Computed values

## triclinic Au4Se4BrCl3 [P1, No. 1]
DFT-LDA results
directional harmonic mean hole mass ⟨1/mh*⟩⁻¹: 1.369 m0

## monoclinic Na2AcYTeS3 [Pm, No. 6]
GGA-PBEsol results
remark: doubtful
directional harmonic mean hole mass ⟨1/mh*⟩⁻¹: 0.536 m0

## cubic RaSrMgMoO6 [F-43m, No. 216]
r²SCAN results
remark: doubtful
directional harmonic mean hole mass ⟨1/mh*⟩⁻¹: 1.687 m0

## cubic NaMgSb [F-43m, No. 216]
MN15-L results
directional harmonic mean hole mass ⟨1/mh*⟩⁻¹: 0.306 m0

## orthorhombic BaLaCuS2Se [Cmcm, No. 63]
r²SCAN results
directional harmonic mean hole mass ⟨1/mh*⟩⁻¹: 0.792 m0

## monoclinic MgCd2SeTe2 [Cm, No. 8]
r2SCAN-L results
directional harmonic mean hole mass ⟨1/mh*⟩⁻¹: 0.332 m0

## trigonal Cd2Pb2STe3 [P3m1, No. 156]
GGA-PBEsol results
directional harmonic mean hole mass ⟨1/mh*⟩⁻¹: 0.530 m0

## trigonal Bi2STeCl2 [P3m1, No. 156]
MGGAC results
directional harmonic mean hole mass ⟨1/mh*⟩⁻¹: 1.996 m0

## hexagonal La2SeSHF [P-6m2, No. 187], 2 + 2 superlattice
r²SCAN results
directional harmonic mean hole mass ⟨1/mh*⟩⁻¹: 1.805 m0

## Ga4Te5Se [Cm]
r2SCAN+D3(BJ) results
remark: doubtful
directional harmonic mean hole mass ⟨1/mh*⟩⁻¹: 0.344 m0

## rhombohedral ScIn3Se6 [R3m, No. 160]
r2SCAN+D3(BJ) results
directional harmonic mean hole mass ⟨1/mh*⟩⁻¹: 0.626 m0

## rhombohedral Mg7Se3Te4 [R3m, No. 160]
r²SCAN results
directional harmonic mean hole mass ⟨1/mh*⟩⁻¹: 0.606 m0

## orthorhombic In2SbPS6 [Pmn21, No. 31]
GGA-PBEsol results
directional harmonic mean hole mass ⟨1/mh*⟩⁻¹: 1.055 m0

## Sc2In2Ga3N7 [R3m]
GGA-PBEsol results
directional harmonic mean hole mass ⟨1/mh*⟩⁻¹: 0.568 m0

## cubic Ca4Sc6O13 [I-43m, No. 217]
GGA-PBEsol results
remark: doubtful
directional harmonic mean hole mass ⟨1/mh*⟩⁻¹: 6.037 m0

## cubic K4AuCl3 [Pm-3m, No. 221]
GGA-PBEsol results
directional harmonic mean hole mass ⟨1/mh*⟩⁻¹: 3.623 m0
Voigt–Reuss–Hill shear modulus: 8.59 GPa
polycrystalline Young's modulus (Hill): 21.96 GPa
second-order elastic constant C11: 38.84 GPa
second-order elastic constant C12: 5.33 GPa
second-order elastic constant C44: 5.30 GPa